- red ZnP₂: hybrid DFT (HSE06) net magnetic moment μ 0.00 μB per atom
- Dy₄Ni₃Ga in Pmm2: DFT (r2SCAN) (remark: 4f moments left out) net magnetic moment μ 0.00 μB per atom
- Mn4Fe3Al in Pmmm: DFT (r2SCAN) (remark: the magnetic order is undecided) net magnetic moment μ 0.00 μB per atom
- Hf₃Se₂ in I4/mmm: rev-vdW-DF2 net magnetic moment μ 0.00 μB per atom